Calculated properties

Calculations on holes in triclinic BiAs2S4 in P1, #1 with HSE06 + spin-orbit coupling yield a 900 K Seebeck coefficient when doped to 1e+18 carriers per cubic centimeter of 696 uV/K, a 900 K Seebeck coefficient when doped to 1e+19 carriers per cubic centimeter of 506 uV/K, a 900 K Seebeck coefficient when doped to 1e+20 carriers per cubic centimeter of 310 uV/K and a 900 K Seebeck coefficient when doped to 1e+21 carriers per cubic centimeter of 124 uV/K.
With HSE06 + spin-orbit coupling, we obtain for electron carriers in 2H-tungsten(IV) sulfide in P63/mmc, #194 a maximum S²σ/τ at 300 K of 30 ×10¹⁰ W/(m K² s), a maximum S²σ/τ at 600 K of 75 ×10¹⁰ W/(m K² s) and a maximum S²σ/τ at 900 K of 110 ×10¹⁰ W/(m K² s).
Calculations on triclinic AlInZnTeSe3 in P1, #1 with hybrid DFT (HSE06) yield an electronic dielectric constant of 6.58, an index of refraction of 2.57, a birefringence δ of 0.071, a sub-bandgap reflectance of 0.193 and an electronic polarizability of 29.2 Å³ per formula unit.
With DFT (r2SCAN), we obtain for orthorhombic RuYSi in Pnma, #62 a highest lattice vibrational frequency of 360 1/cm, a centroid of the phonon DOS of 196 1/cm, an equivalent Debye temperature for the first phonon frequency moment of 376 K, a widest gap in the phonon density of states of 51 1/cm, a ZPVE of 36.4 meV atom⁻¹ and a c_v at 298 K of 0.315 kJ/(kg K).
Calculations on holes in monoclinic barium trimolybdate in P21/c, #14 with HSE06 + spin-orbit coupling (remark: The holes are so heavy that they may hop rather than move in bands, which the calculation assumes) yield a 900 K Seebeck coefficient when doped to 1e+18 carriers per cubic centimeter of 854 uV/K, a 900 K Seebeck coefficient when doped to 1e+19 carriers per cubic centimeter of 655 uV/K, a 900 K Seebeck coefficient when doped to 1e+20 carriers per cubic centimeter of 457 uV/K and a 900 K Seebeck coefficient when doped to 1e+21 carriers per cubic centimeter of 258 uV/K.
Calculations on tetragonal InRbS2 in I4/mcm, #140 with hybrid DFT (HSE06) yield an electronic dielectric constant of 4.38, an index of refraction of 2.09, a birefringence δ of 0.271, a sub-bandgap reflectance of 0.125 and an electronic polarizability of 13.5 Å³ per formula unit.
With HSE06 + spin-orbit coupling, we obtain for electron carriers in triclinic Ag6SeSF2 in P1, #1 a maximum S²σ/τ at 300 K for abs(S) ≥ 100 μV/K of 2.8 ×10¹⁰ W/(m K² s) and a maximum S²σ/τ at 600 K for abs(S) ≥ 100 μV/K of 9.7 ×10¹⁰ W/(m K² s).
Calculations on CaPtIrO6 in P-31c with DFT (r2SCAN) yield a vibrational free energy at 50 K of 70 meV atom⁻¹, a vibrational free energy at 100 K of 68 meV atom⁻¹, a vibrational free energy at 200 K of 59 meV atom⁻¹, a vibrational free energy at 298 K of 44 meV atom⁻¹, a vibrational free energy at 600 K of -40 meV atom⁻¹ and a vibrational free energy at 1000 K of -206 meV atom⁻¹.
With DFT (r2SCAN), we obtain for rhombohedral ScKS2 in R-3m, #166 a highest lattice vibrational frequency of 375 1/cm, a highest Γ-point LO phonon wavenumber of 375 1/cm, a centroid of the phonon DOS of 198 1/cm, an equivalent Debye temperature for the first phonon frequency moment of 379 K, a widest gap in the phonon density of states of 0 1/cm and a ZPVE of 36.7 meV atom⁻¹.
With DFT (r2SCAN), we obtain for hexagonal Li8GeO6 in P63cm, #185 a per-axis rms displacement of Li atoms from equilibrium at 298 K of 0.103 Å, a per-axis rms displacement of Ge atoms from equilibrium at 298 K of 0.065 Å and a per-axis rms displacement of O atoms from equilibrium at 298 K of 0.081 Å.
Calculations on rhombohedral W2ZnLa2Ba2O12 in R-3, #148 with DFT (r2SCAN) yield an average phonon frequency of the Ba atoms of 102 1/cm, an average phonon frequency of the La atoms of 124 1/cm, an average phonon frequency of the Zn atoms of 171 1/cm, an average phonon frequency of the W atoms of 192 1/cm and an average phonon frequency of the O atoms of 408 1/cm.
Calculations on monoclinic MnTlF4 in C2/c, #15 with r2SCAN+U yield a c_v at 298 K of 0.387 kJ/(kg K).
Calculations on Ba4Ir3TaO12 in R-3m (at 300 K) with DFT (r2SCAN) yield a size of cubic forces relative to harmonic forces in per cent for classical thermal motion of 15, a percent 4-phonon contribution to τ⁻¹ of heat-carrying phonons of 8 and a coherence contribution to lattice thermal conductivity in percent of 8.
Calculations on holes in orthorhombic CuYBaTeSe2 in Cmcm, #63 with HSE06 + spin-orbit coupling yield a 600 K Seebeck coefficient when doped to 1e+18 carriers per cubic centimeter of 521 uV/K, a 600 K Seebeck coefficient when doped to 1e+19 carriers per cubic centimeter of 326 uV/K, a 600 K Seebeck coefficient when doped to 1e+20 carriers per cubic centimeter of 155 uV/K and a 600 K Seebeck coefficient when doped to 1e+21 carriers per cubic centimeter of 52 uV/K.
Calculations on monoclinic Au3P11 in Cm, #8 with DFT (r2SCAN) yield a highest polar LO phonon frequency of 478 1/cm.
With r2SCAN + spin-orbit coupling, we obtain for holes in hexagonal SnCuPr in P63/mmc, #194 (remark: The undoped crystal's own electrons and holes change the coefficient by 10 μV/K or more up to 10²¹ per cm³ at 300 K, up to 10²¹ at 600 K and up to 10²¹ at 900 K, and the second set's often at heavier doping and lower temperature too. Those values, of which some even have their sign reversed, hang on the overlap, and on giving electrons and holes the same relaxation time. r2SCAN can close a real gap. In the DFT code and without spin-orbit coupling, HSE06 gives these bands no gap) a 600 K Seebeck coefficient when doped to 1e+18 carriers per cubic centimeter of -14 uV/K, a 600 K Seebeck coefficient when doped to 1e+19 carriers per cubic centimeter of -14 uV/K, a 600 K Seebeck coefficient when doped to 1e+20 carriers per cubic centimeter of -14 uV/K and a 600 K Seebeck coefficient when doped to 1e+21 carriers per cubic centimeter of -9 uV/K.
Calculations on cubic Ir3Mg3Si8 in F-43m, #216 with DFT (r2SCAN) (remark: without LO-TO splitting) yield an ω_max(Γ) of 453 1/cm.
Calculations on tetragonal SnHfO4 in I41md, #109 (T = 300 K) with DFT (r2SCAN) yield a phononic part of the thermal conductivity of 20 W/(m·K), a κ_lat without phonon-isotope scattering of 21 W/(m·K), a lattice thermal conductivity at a grain size of 100 nm of 11 W/(m·K), a lattice thermal diffusivity of 8.0 mm²/s, a ρc_v of 2.55 MJ/(m³ K) and a heat-capacity-weighted anharmonic linewidth-to-frequency ratio in percent of 1.2.
Calculations on electron carriers in rhombohedral CaC6 with HSE06 + spin-orbit coupling yield a 600 K Seebeck coefficient when doped to 1e+18 carriers per cubic centimeter of -3 uV/K, a 600 K Seebeck coefficient when doped to 1e+19 carriers per cubic centimeter of -3 uV/K, a 600 K Seebeck coefficient when doped to 1e+20 carriers per cubic centimeter of -3 uV/K and a 600 K Seebeck coefficient when doped to 1e+21 carriers per cubic centimeter of -3 uV/K.
Calculations on rhombohedral titanium(IV) telluride in R-3m, #166 with DFT (r2SCAN) yield an a-axis plasma energy of 3.0 eV and a ħω_p,c of 0.60 eV.
Calculations on monoclinic DyAg(C2O4)(SO4)·H2O in C2/m, #12 with hybrid DFT (HSE06) yield an electronic dielectric constant of 2.72, an index of refraction of 1.65, a birefringence δ of 0.091, a sub-bandgap reflectance of 0.060 and an electronic polarizability of 16.3 Å³ per formula unit.
With DFT (r2SCAN), we obtain for cubic CrCu3Se4 in P-43m, #215 a per-axis rms displacement of Cu atoms from equilibrium at 298 K of 0.126 Å, a per-axis rms displacement of Cr atoms from equilibrium at 298 K of 0.095 Å and a per-axis rms displacement of Se atoms from equilibrium at 298 K of 0.109 Å.
With r2SCAN + spin-orbit coupling, we obtain for electron carriers in cubic Sr6Si2NF in Fm-3m, #225 (remark: The undoped crystal's own electrons and holes change the coefficient by 10 μV/K or more up to 10¹⁹ per cm³ at 600 K and up to 10¹⁹ at 900 K, and the second set's often at heavier doping and lower temperature too. Those values, of which some even have their sign reversed, hang on the gap, and on giving electrons and holes the same relaxation time. r2SCAN usually makes a gap too narrow. HSE06 gives these bands a gap of 0.38 eV) a 300 K Seebeck coefficient when doped to 1e+18 carriers per cubic centimeter of -301 uV/K, a 300 K Seebeck coefficient when doped to 1e+19 carriers per cubic centimeter of -141 uV/K and a 300 K Seebeck coefficient when doped to 1e+20 carriers per cubic centimeter of -52 uV/K.
Calculations on monoclinic InB5O10H2 in C2, #5 with DFT (r2SCAN) yield a maximum squared thickness-shear coupling factor of 0.9 %, a maximum e_31,f of 0.39 C/m² and a (e_31,f²/ε)_max of 2.4 GPa.